Within DFT-HSE06, ordered Cd0.25Hg0.25Zn0.5Te [I-4, no. 82] is found to have an atomic volume of 32 A^3/atom.
Sn4GePb3 [Pmm2, no. 25] was studied in HSE03, where its density of states within about 0.2 eV of the Fermi energy equals 0.151 states/eV per atom.
Within SevenNet-l3i5 (machine-learned potential), BaCoNiP2 [I-4m2] is found to have a B0 of 73 GPa.
CeCuOS [P4/nmm, no. 129] was studied in DFT-r2SCAN, where its net magnetic moment μ equals 0.2 μB/atom.
Within DFT-PBEsol, SrCu3O4 [Cmmm, no. 65] (remark: doubtful) is found to have a B0 of 94 GPa.
Within DFT-PBEsol, In2PdNi [P4/mmm] is found to have a ΘD (elastic) of 254.8 K.
Within SevenNet-0 (machine-learned potential), LaScGa4 [P6/mmm] (remark: without LO-TO splitting) is found to have a maximum zone-center phonon frequency (no LO-TO splitting) of 188 cm^-1.
Within BEEF-vdW, SnBiSe3 [R-3, no. 148] is found to have a G_VRH of 7.85 GPa, a Young's modulus E in the Hill approximation of 19.83 GPa, a c11 of 54.65 GPa, a c12 of 17.11 GPa and a c13 of 4.54 GPa.
Within r2SCAN+D3(BJ), MoSSe [Cm] (+2.25% biaxial strain in the (100) plane) is found to have a calculated Eg^dir of 1.178 eV.
Within DFT-PBEsol, Zr4NiCu [I422, no. 97] is found to have a density of states within about 0.2 eV of the Fermi energy of 1.040 states/eV per atom.
Within HSE06+D3(BJ), SnZnSe2 [R3m, no. 160] (P = 2 GPa) is found to have a calculated bandgap energy of 0.6 eV.
Within DFT (LDA), BeCdPb2Bi4 [I-4, no. 82] is found to have a calculated bandgap energy of 0.0 eV.